Computed values

Crystal  Space group  Case  Method  Remark  Result
ZnFeCrO4  Imma  -  r²SCAN+U  -  single-axis rms displacement u$_{rms}$ (Zn, 298 K) 0.072 Å; single-axis rms displacement u$_{rms}$ (Fe, 298 K) 0.067 Å; single-axis rms displacement u$_{rms}$ (Cr, 298 K) 0.057 Å; single-axis rms displacement u$_{rms}$ (O, 298 K) 0.068 Å
rock-salt SnTe  Fm-3m  electrons  r²SCAN + spin-orbit coupling  The undoped crystal's own electrons and holes change the coefficient by 10 μV/K or more up to 10¹⁸ per cm³ at 300 K, up to 10¹⁹ at 600 K and up to 10²⁰ at 900 K, and the second set's often at heavier doping and lower temperature too. Those values, of which some even have their sign reversed, hang on the gap, and on giving electrons and holes the same relaxation time. r2SCAN usually makes a gap too narrow. HSE06 gives these bands a gap of 0.06 eV  Seebeck coefficient (1e+18 cm⁻³ doping, 300 K) -181 μV K⁻¹; Seebeck coefficient (1e+19 cm⁻³ doping, 300 K) -299 μV K⁻¹; Seebeck coefficient (1e+20 cm⁻³ doping, 300 K) -129 μV K⁻¹; Seebeck coefficient (1e+21 cm⁻³ doping, 300 K) -62 μV K⁻¹